DFT results

[MACE-MPA-0 (machine-learned potential)] Ta4RhIn in I422 (remark: doubtful: the cell is unstable against strain in DFT): elastic stiffness coefficient c44 = 32.27 GPa, isotropic Poisson ratio (VRH) = 0.452, polycrystalline longitudinal sound velocity = 4.058 km s⁻¹, transverse wave speed c_T in a polycrystalline solid = 1.198 km s⁻¹, elastic Debye temperature θ_D = 154.5 K
[PBEsol] Co3Pd5 in P2/m (remark: not the ground state): V/N = 13.2 Å^3/atom
[r2SCAN] LuNbN2 in P63/mmc: unit-cell edge length a = 3.149 Å, lattice parameter c = 10.90 Å, crystal density = 10.50 g cm⁻³, average nearest-neighbor distance = 2.260 Å
[r2SCAN] Mn2Fe2Pt3 in Cm, on the lattice of Mn2Fe2Co3: N(E) within ~0.2 eV of E_F = 0.739 states/eV per atom, degree of spin polarisation around E_F = 9.49 %, maximum site-projected spin moment = 3.274 μB